DFT results

According to r²SCAN, an In atom (bonded to 4 O; to 5 O without the defect; 2.77 Å from the defect) at interstitial H (charge -1; as H on metal; nearest metals In at 1.8 Å, In at 2.2 Å, Ga at 2.6 Å, In at 2.8 Å and In at 3.4 Å) in amorphous indium gallium zinc oxide with an atomic ratio of In:Ga:Zn = 3:1:1 (remark: such values missed their lab check, which had only other elements; a learned potential made the glass; usually not the lowest form at this charge; includes a lasting rearrangement of the glass) has a quadrupole coupling C_Q of ¹¹⁵In of 158 MHz and a field-gradient asymmetry η of 0.89. According to r²SCAN with semicore states, an O atom (bonded to 2 In and 2 Zn at 2.01 to 2.23 Å) in amorphous indium gallium zinc oxide with an atomic ratio of In:Ga:Zn = 2:1:2 (undefected host, quenched structure no. 2) (remark: such values missed their lab check; a learned potential made the glass) has a quadrupole coupling C_Q of ¹⁷O of -3.07 MHz. According to r²SCAN, Cl substituting for Sc at the coincidence interface of Al3Sc(111) with Ta-terminated WC-type TaN(0001) (most stable site, one solute atom per 0.87 nm², matched at 1:4 surface cells, rotated by 0°, TaN strained by -1.6% and -1.6%) (remark: an idealized interface, with no sites tried inside the TaN) has a shortest Cl-Ta distance from the solute of 2.42 Å, a shortest Cl-Al distance from the solute of 3.00 Å, a shortest Cl-N distance from the solute of 3.18 Å and a Voronoi volume of the Cl solute of 17.1 Å³. According to rev-vdW-DF2, the reaction Hf(N(CH3)2)2(NH2)* → Hf(N(CH3)2)2* + NH2* on Hf/N-terminated HfN(100) (remark: this method missed its lab check; the program warned about an electronic state) has an activation barrier from the adsorbed reactant of 0.82 eV. According to PBEsol, rutile TiO2 with 2 Y for Ti and 1 W for Ti in 8 formula units (lowest arrangement found, stress-free, space group Imm2) (remark: not checked against measurements) has a calculated band gap of 2.44 eV. According to PBEsol, perovskite-type SrTiO₃ in which lanthanum replaces 1 of the strontium atoms and aluminum replaces 1 of the titanium atoms in 4 formula units (lowest arrangement found, (111) film at 0% biaxial strain, space group P1, pseudocubic axes a ≤ b ≤ c, single domain at 0 K and fixed strain) (remark: the same calculation in r2SCAN+rVV10 missed its lab check; functionals disagree on how polar it is; for one orientation of the dopants; seems to include a switch that may be irreversible; the cell is polar, so this may be a frozen ferroelectric's response; omits the quantum motion that keeps real SrTiO3 non-polar) has a permittivity between fields of ±1 MV/cm (normal to the film) of 125, a polarization induced by 1 MV/cm (normal to the film, in the stiffer sense) of 6.95 μC/cm² and an energy density stored at 1 MV/cm (normal to the film, in the stiffer sense) of 3.25 J/cm³. According to HSE06, a fluorine interstitial in zinc blende indium phosphide [F4̄3m] (net charge -1 e) has an on-site force constant of F (in any direction) of 4.0 eV/Å². At the harmonic transition-state theory on r²SCAN+rVV10//rev-vdW-DF2 level, the reaction H2* + Br* → HBr* + H* on Si-terminated hexagonal MoSi2(10-11) (remark: the same calculation in rev-vdW-DF2 missed its lab check on barriers; the surface itself rearranges; DFT didn't follow the whole path) shows a log10 of the forward rate constant in s⁻¹ (200 °C, per site at unit coverages) of -2.7, a log10 of the forward rate constant in s⁻¹ (300 °C, per site at unit coverages) of -0.6 and a log10 of the forward rate constant in s⁻¹ (400 °C, per site at unit coverages) of 1.0. At the LDA level, the perovskite modification of SrHfO₃ ((001) film, 0% biaxial epitaxial strain, Pnma, a_pc ≤ b_pc) (remark: not checked against measurements) shows a lattice constant a of 4.037 Å, a lattice constant b of 4.037 Å, a lattice constant c of 4.039 Å, a volume per formula unit of 65.82 Å³, a mean bond angle at the anions that join octahedra of 155.6 degrees and a largest deviation of a cell angle from 90° of 0.5 degrees. According to r²SCAN + dilute-defect thermodynamics, the titanium self-interstitial in Al₂Ti intermetallic [Cmmm] (a < b setting) (remark: not checked against measurements) has an effective formation energy at low temperature (stoichiometric crystal) of 4.33 eV. At the transition-state theory on rev-vdW-DF2//r²SCAN+rVV10 level, HfCl4 adsorbed on a full inhibitor layer of bis(dimethylamino)dimethylsilane (bound by SiMe2(NMe2)2 → SiC4H12N* + C2H6N*; 1.3 per nm²), less one molecule per cell, on clean (001) surface of C54-TiSi₂ (1.57 nm² slab cell, gas phase at 10 Pa) (remark: not checked against measurements; its electronic state is in doubt; the slab has a lower form; with estimated vibrations) shows a log10 of the equilibrium fractional coverage by the intact molecule, ignoring reactions (250 °C) of 0.0. According to LDA, w-Zn₀.₆₇Mg₀.₃₃O with 4.17% Ce and 4.17% compensating vacancies on the cation sublattice (stress-free, Zn₂₈Mg₁₆Ce₂O₄₈ SQS supercell, one configuration) (remark: the same calculation in r2SCAN+rVV10 missed its lab check) has an optical permittivity perpendicular to c of 4.08 and an optical permittivity along c of 4.19. At the RPBE ΔSCF on r²SCAN+rVV10 geometries level, a Cl atom (bonded to Si) of intact adsorbed Si2Cl6 on pristine TiN (100) facet (adsorbate coverage of 0.86 per nm²) (remark: not checked against measurements; partly dissociated, with a bond stretched by over 18%; a charge-transfer final state, so the main line may lie higher) shows a core-level Cl 2p3/2 binding-energy shift (relative to Cl bonded to Si in gaseous Si2Cl6, after adding the adsorbate-free surface's work function) of -4.24 eV. According to collision theory for hard spheres 5 Å across, the gas-phase insertion TaBr5 + SiF2 → Ta(SiBrF2)Br4 (remark: not checked against measurements; no saddle was found, and the real rate may be far lower; may be far slower at low pressure) has a log10 of an upper bound on the rate constant in cm³ molecule⁻¹ s⁻¹ (100 °C, high-pressure limit) of -9.5, a log10 of an upper bound on the rate constant in cm³ molecule⁻¹ s⁻¹ (200 °C, high-pressure limit) of -9.5, a log10 of an upper bound on the rate constant in cm³ molecule⁻¹ s⁻¹ (300 °C, high-pressure limit) of -9.4 and a log10 of an upper bound on the rate constant in cm³ molecule⁻¹ s⁻¹ (400 °C, high-pressure limit) of -9.4. According to PBEsol on HSE06 geometries, Si on Ga's site next to a vacancy of Ga in wurtzite GaN [P63mc] (charge +1, spin 3/2, about C1 symmetry, nucleus: Ga with 4 N at 1.93 to 1.94 Å, 1.93 Å from the atom with the most spin) (remark: a state with opposed spins is lower; the ground state is unsure; the isotropic part lacks core polarization) has an isotropic ⁶⁹Ga hyperfine coupling a of -30.5 MHz and an axial ⁶⁹Ga hyperfine coupling b (A∥ = a + 2b) of -0.76 MHz. According to HSE06, the tellurium–vacancy pair in diamond cubic silicon [Fd3̄m] (charge +1, spin 1/2, about Cs symmetry, nucleus: Si with 3 Si at 2.34 Å, with the most spin) (remark: the isotropic part lacks core polarization) has an isotropic ²⁹Si hyperfine coupling a of -287 MHz and an axial ²⁹Si hyperfine coupling b (A∥ = a + 2b) of -56.9 MHz.